According to rev-vdW-DF2, atomic H on Si-terminated TaSi2(10-12) with 5.9 Si per nm² preadsorbed (1.53 nm² surface supercell) (remark: the search may have missed a lower arrangement of the layer) has a shortest bond from adsorbate H to surface Si of 1.50 Å.
At the rev-vdW-DF2 level, atomic H adsorbed on Ni/Si-terminated NiSi(111) precovered with 1.7 CH2CHCH2 per nm² (1.16 nm² surface supercell) shows a shortest bond from adsorbate H to surface Si of 1.51 Å.
According to r2SCAN+rVV10, GeH4 adsorbed on bare β-Si3N4(0001) (coverage 0.67 per nm², intact) (remark: the surface is metastable, as it has a lower form; at best metastable, as a reacted form is lower in r2SCAN+rVV10) has a shortest bond from adsorbate H to surface Si of 1.64 Å and a largest change in Ge-H bond length on adsorption of 0.117 Å.